First-principles data

* MnMo5Ru2C4N4 (space group P-3m1), distant dopant pair: SCAN+rVV10 DOS within ~0.4 eV of EF 0.554 states/eV per atom
* Y5Nb2O12 (space group C2/m): DFT (PBEsol) heat of formation -3.4 eV/atom
* Cs2MoOF5, thin film exposing the (100) face, roughly 10 Å in thickness, a {110} face of the cubic parent, outermost fluorine substituted with bromine: hybrid DFT (HSE06) CBM depth below vacuum 3.7 eV
* MgLaCu2Ga2 (space group P-3m1), (10-10)-oriented surface, film 11.0 angstroms in thickness: BLYP work function Φ 3.6 eV
* Pt2Ge (space group P31m), Sb substituting for Pt (10-fold site), 1 in every 18 substituted: PET-OMat-S (machine-learned potential) substitution energy 0.9 eV
* Ta2Ti3C5 (space group R-3m), N substituting for C (next to 6 Ti), 1 in 20: BEEF-vdW DOS within ~0.4 eV of EF 0.286 states/eV per atom
* MgZn2SSe2 (space group I-4m2), Sb substituting for Se, 1 in 10: DFT (r2SCAN) total spin moment per cell 1 Bohr magnetons, maximum site-projected spin moment 0.294 Bohr magnetons
* Zr6RuTeSe (space group P-6): rMS-RPBEl volume 21 Å³ per atom
* NbOBrI2 (space group C2), neutral Br vacancy, 30-atom cell: r²SCAN+D3(BJ) average outward breathing displacement of the defect's nearest neighbours 0.241 Å, maximum atomic displacement in the host lattice 0.265 Å
* Cu2Al3 (space group P-3m1), Ni substituting for Cu, 1 in every 12 substituted: r²SCAN+rVV10 DOS within ~0.4 eV of EF 0.231 states/eV per atom
* Sr4AuZn3 (space group Pmm2): DFT (r2SCAN) DOS within ~0.4 eV of EF 0.749 states/eV per atom
* InAlO3, thin film exposing the (100) face, ca. 10 Å thick, in the ordered crystal's own setting: DFT (PBEsol) ionization energy 6.8 eV